{"compound": "KCmSiS4", "space_group": "P21", "method": "r2SCAN+rVV10", "K 3p PDOS per atom integrated over occupied states": 6.0, "centre of gravity of the occupied K 3p states with respect to the top of the valence band [eV]": -12.76, "Cm 6d orbital occupancy per atom": 1.8, "Cm 5f orbital occupancy per atom": 7.1, "occupied Cm 5f band center relative to the VBM [eV]": -2.13, "Si 3p PDOS per atom integrated over occupied states": 2.2}
{"compound": "TlSr2AcS4", "space_group": "P2/m", "method": "r2SCAN+rVV10", "V/N [Å³/atom]": 28.6}
{"compound": "Pd6BP", "space_group": "P-31c", "method": "r2SCAN", "average Pd Bader charge [e]": -0.08, "average B Bader charge [e]": 0.28, "average P Bader charge [e]": 0.23}
{"compound": "C11H9N3", "space_group": "P-1", "method": "r2SCAN+rVV10 shifted to the HSE06 gap", "refractive index in the long-wavelength limit": 1.86, "high-frequency dielectric constant": 3.47, "refractive index n (λ = 589 nm)": 1.95, "Δn (long-wavelength limit)": 0.643, "optical anisotropy Δn (589 nm)": 0.782, "Abbe number": 11}